{"formula": "Cu2Zn3", "sg": "Fdd2", "case": "(100) surface, 8.7 Å slab", "xc": "HSE06", "remark": "doubtful: it includes the strain energy of another functional's geometry", "surface formation energy [J/m²]": 0.96}
{"formula": "La2FeAlC", "sg": "P4/mmm", "xc": "r2SCAN", "bulk modulus [GPa]": 57}
{"formula": "Sc2CuGe2", "sg": "C2/m", "xc": "MACE-MPA-0 (machine-learned potential)", "atomic volume [Å^3/atom]": 17.8}
{"formula": "PtMn", "sg": "P4/mmm", "case": "W substituting for Pt, 1 in 16", "xc": "rVV10", "total spin moment per cell [μ_B]": 0.000}
{"formula": "Ba2HgP2", "sg": "Cmc21", "xc": "HSE06", "theoretical band gap Eg [eV]": 0.97}
{"formula": "ZnS", "sg": "P3m1", "case": "bismuth substituting for sulfur (BiS) (site 7 of 8), 1 out of 24", "xc": "DD-RSH-CAM", "remark": "doubtful: a missing or small moment may come from starting with too little spin, or none", "theoretical widest band gap in the vicinity of the Fermi level [eV]": 1.726, "total spin moment per cell [μ_B]": 0.000, "maximum atom-resolved spin moment [μ_B]": 0.000, "experimental value": "undoped ZnS (sphalerite, F-43m): band gap 3.6 eV (at Γ)"}
{"formula": "HfPt6Cu", "sg": "P4/mmm", "case": "neutral Pt-on-Cu antisite, 32-atom cell", "xc": "HSE06", "N(E) within ~0.4 eV of EF [states/eV per atom]": 0.621}
{"formula": "MgCu2Zn4", "sg": "I4/mmm", "case": "(100) surface, 9.5 Å slab", "xc": "r2SCAN", "remark": "doubtful", "work function Φ [eV]": 4.07}
{"formula": "La3Pt2NiSn3", "case": "(10-10) film, about 13 Å thick (on the ordered crystal's own axes)", "xc": "HISS", "theoretical band gap Eg [eV]": 0.00}
{"formula": "Ca2MnPd3As4", "sg": "P-4m2", "case": "neutral manganese-on-palladium antisite defect (MnPd) (4-fold site), 30-atom cell, μi = μi(pure element)", "xc": "BEEF-vdW", "remark": "doubtful: it includes the strain energy of another functional's geometry", "E_f [eV]": 0.92}
{"formula": "Ta2N", "sg": "P-31m", "case": "lead substituting for tantalum (PbTa), 1 out of 18", "xc": "rev-vdW-DF2", "N(E) within ~0.4 eV of EF [states/eV per atom]": 0.382}
{"formula": "Au2GaSb", "sg": "I-42d", "case": "(110) surface, 9.6 Å slab", "xc": "LDA", "remark": "doubtful: the cell's symmetry or starting geometry may have kept it from a lower structure", "work function Φ [eV]": 4.74}
{"formula": "ordered BaCu2Te0.75Se1.25", "sg": "Pm", "xc": "MACE-MPA-0 (machine-learned potential)", "formation energy from the elements [eV/atom]": -0.82}
{"formula": "Pd5Zn2Al", "sg": "I4/mmm", "case": "(100) surface, 6.0 Å slab", "xc": "HSE06", "remark": "doubtful", "N(E) within ~0.2 eV of EF [states/eV per atom]": 0.266}
{"formula": "Sc2ZrNiAu2Al3", "sg": "Amm2", "case": "(010) surface, 18.7 Å slab", "xc": "r2SCAN", "average distance from each atom to its closest neighbor [Å]": 2.639, "slab thickness between the outermost nuclei [Å]": 17.16, "min. internuclear distance [Å]": 2.455}
{"formula": "ordered Rb0.5K0.5AgTe", "sg": "P-3m1", "xc": "r2SCAN+D4", "hole eff. mass (directional harmonic avg.) [m₀]": 0.180}